With r2SCAN+rVV10, we obtain for a substitutional Pb impurity at the Bi site (site 2 of 3) in Bi3SbSe3Te3 (space group #8) (1 in 9) an energy of substitution of 0.00 eV.

With PET-OMat-S (machine-learned potential), we obtain for Pd3PtAu2Zn2 (space group #107) a Voigt–Reuss–Hill shear modulus of 40.21 GPa, a modulus of elasticity (Hill average) of 110.8 GPa, a max. Γ phonon freq. (computed cell) of 207.2 cm-1, an energy relative to the composition-weighted average of Pd2AuZn and Pt2AuZn in their P4/mmm forms of -1.879 meV per atom, a Poisson's ratio νH in the Hill approximation of 0.377 and a longitudinal sound speed in the polycrystalline material of 3.835 km s⁻¹.

Calculations on the (010) La3FeAu surface (space group #12) (5.7 Å film) with HISS (remark: doubtful: it includes the strain energy of another functional's geometry) yield a surface formation energy of 1.06 J m-2.

With r²SCAN, we obtain for a substitutional Ti impurity at the W site in WRh3 (space group #194) (1 in 6) an energy of substitution of -1.89 eV.

With HSE06, we obtain for Ge2SeTe (space group #8) a mean atomic volume of 25.3 A^3/atom.

With HSE06, we obtain for the (100) MgSO4 surface (space group #82) (10.4 Å film) an E_vac − E_VBM of 9.47 eV.

Calculations on Cu3AgZn2Sn2S8 (space group #1) with PBEsol+D3 yield a theoretical band-gap energy of 0.00 eV.

Calculations on the (100) Ba2AgO4 surface (space group #139) (10.3 Å film) with r²SCAN yield a density of electronic states g(E) within roughly 0.2 eV on either side of the Fermi level of 0.545 states/eV per atom.